cubic perovskite thallium manganese chloride / DFT (PBE) / largest atom-resolved magnetic moment: 4.26 μ_B / saturation magnetic polarisation Js: 0.00 T / energy of the lowest non-ferromagnetic order relative to the ferromagnetic state: -107 meV per magnetic atom [measured: TlMnCl3 (phase not stated): ordered moment = 4.7 μB (for Mn, 4.2 K, neutron diffraction)]
SrNBr [C2/m, no. 12] / DFT (r2SCAN) / largest atom-resolved magnetic moment: 0.07 μ_B / saturation magnetic polarisation Js: 0.03 T / magnitude of the spin polarization at the Fermi level: 44 % / energy of the lowest non-ferromagnetic order relative to the ferromagnetic state: 12.5 meV per magnetic atom
B₂S₂O₉ [C2, no. 5] / AFQMC on the volume (against r²SCAN+rVV10) / ΔV/V (AFQMC − DFT): 2.0 %
Ti₄FeB₆ [Cmmm, no. 65] / DFT (r2SCAN) (remark: the magnetic order is undecided) / magnetic moment: 0.05 μB per atom
Hf₃GeB₅ [P6̄m2, no. 187] / DFT (PBE) / bulk modulus K: 201 GPa
MgAgSb [P4/mmm] / DFT (r2SCAN) / mass density: 6.29 g/cc / energy above the convex hull of competing phases: 87 meV atom⁻¹ / E_coh per atom: 2.58 eV/atom / DOS at EF: 0.18 per eV per atom
Na₂CoF₆ [P2₁/c, no. 14] / r²SCAN+U / energy required to liberate one F₂ molecule: 1.37 eV per molecule / first-step weight loss due to F₂ release: 8.7 %
YCuZnAs₂ [P3m1, no. 156] / r²SCAN+rVV10 / magnetic moment: 0.00 μB per atom
V₂SiO₄ [P3̄m1, no. 164] / DFT (r2SCAN) / calculated VBM–CBM gap: 1.96 eV
Ti4MoAl4 [P4/mmm] / DFT (r2SCAN) / cell volume per atom: 15.9 Å3/atom
chromium trioxide [Ama2, no. 40] / hybrid DFT (HSE06) / calculated minimum vertical gap between the valence and conduction bands: 3.64 eV [measured: optical gap = 2.0 eV (crystalline)]
Lu₃GaO₆ [R3̄, no. 148] / hybrid DFT (HSE06) / calculated minimum vertical gap between the valence and conduction bands: 5.75 eV / mass density: 8.93 g/cc
RhSeI [P3m1, no. 156] / r²SCAN+rVV10 / magnetic moment: 0.00 μB per atom
NiBe5B [P4/mmm] / DFT (r2SCAN) / cell volume per atom: 8.1 Å3/atom
TlYS₂ [P3̄m1, no. 164] / DFT (r2SCAN) / calculated VBM–CBM gap: 1.01 eV
CaEu4N3 [C2/m] / DFT (r2SCAN) / cell volume per atom: 21.5 Å3/atom